DFT results

Cr2LaSi2C (P4/mmm) by DFT-PBEsol (remark: without LO-TO splitting) -> top zone-centre optical mode 550 cm-1
Zn6AuPdIr4 (I4/mmm) by PET-MAD-S 1.6 (machine-learned potential) (remark: without LO-TO splitting) -> top zone-centre optical mode 230 cm-1
Sn2ZrS2Se4 (P3m1) by r²SCAN+D3(BJ) (remark: without LO-TO splitting) -> top zone-centre optical mode 324 cm-1
Bi2ScNaO6 (R3), biaxial ε∥ = -1.5%, (0001) plane by DFT-r2SCAN (remark: without LO-TO splitting) -> top zone-centre optical mode 580 cm-1
LaAgPt2Zn2 (Cccm) by PET-OMAD-S (machine-learned potential) (remark: without LO-TO splitting) -> top zone-centre optical mode 262 cm-1
cubic magnesium dioxide, +3% [001] uniaxial strain by MACE-MPA-0 (machine-learned potential) (remark: without LO-TO splitting) -> top zone-centre optical mode 758 cm-1
CsCl2 (I4/mmm), -1% [100] uniaxial strain by DFT-PBEsol (remark: without LO-TO splitting) -> top zone-centre optical mode 345 cm-1
solid hydrogen peroxide (HO), pressurized to 2 GPa by rVV10 (remark: without LO-TO splitting) -> top zone-centre optical mode 3158 cm-1
Ag2AsS3 (Imm2), biaxial ε∥ = -1.5%, (100) plane by DFT-PBEsol (remark: without LO-TO splitting) -> top zone-centre optical mode 369 cm-1
Y4Sb2S3 (P-3m1) by r²SCAN+D3(BJ) (remark: without LO-TO splitting) -> top zone-centre optical mode 265 cm-1
Pt2Mo5Ti (P-4m2) by PET-OMat-S (machine-learned potential) (remark: without LO-TO splitting) -> top zone-centre optical mode 312 cm-1
mercuric fluorosilicate (HgSiF6) (R-3) by DFT-r2SCAN (remark: without LO-TO splitting) -> top zone-centre optical mode 697 cm-1
BaSrCa2O2S2 (P3m1) by DFT-PBEsol (remark: without LO-TO splitting) -> top zone-centre optical mode 549 cm-1
VTaCN (P63mc) by DFT-PBEsol (remark: without LO-TO splitting) -> top zone-centre optical mode 729 cm-1
VPt2Ag (P4/mmm) by PET-OMat-S (machine-learned potential) (remark: without LO-TO splitting) -> top zone-centre optical mode 274 cm-1
Sn2Bi2Te5 (Cm) by DFT-r2SCAN (remark: without LO-TO splitting) -> top zone-centre optical mode 130 cm-1